Simulation summary

With RPBE, we obtain for a Si dangling bond back-bonded to three O atoms near the SiO2/Si(001) interface (3.1 Å into the amorphous SiO2 from interface 1, total charge 0, reaction: Si• + HF → Si-F + H) (remark: one path at one site in one model; not checked against measurements) an initial-state energy, E_IS, with the lone neutral dangling bond and HF in the gas phase as the energy zero of -0.11 eV, an E_TS − E(DB⁰) − E(HF, gas) of 0.69 eV and an asymptotic reaction energy (separated reactants to separated products) of -0.78 eV.